Crystal  System  Method  Electron affinity [eV]
MnFeBr<sub>4</sub>  ultrathin sheet, +4% in-plane uniaxial strain perpendicular to the shortest lattice vector  r2SCAN  4.7
ZrS<sub>2</sub> (zirconium(IV) sulfide)  ultrathin sheet  PBEsol  5.3
MoTe<sub>2</sub> (molybdenum ditelluride)  ultrathin sheet  MS2  3.8
SnSe<sub>2</sub> (tin(IV) selenide)  ultrathin sheet, both in-plane lattice constants changed by +1.2%  HSE06@PBE  5.2